Calculated properties

AM05 run on trirutile ZnTa2O6(001) surface, 13.7 Å film finished: surface formation energy = 2.02 J/m^2
DFT (r2SCAN) run on tetragonal Na2CdSiSe4(001) surface (space group I-42m), 9.9 Å film finished: surface formation energy = 0.76 J/m^2